DFT results

[DFT-r2SCAN] titanium disilicide in Fddd, Br bound to the Ti vacancy, 4 Ti and 10 Si around Br, with one Si hop giving V_Si + Si_Ti: shortest Br-Ti distance = 2.53 Å, shortest Br-Si distance = 2.77 Å, distance of Br from the nearest ideal Si site (a vacated one) = 0.02 Å
[rev-vdW-DF2] cubic titanium(IV) bromide: shortest Br-Ti distance = 2.329 Å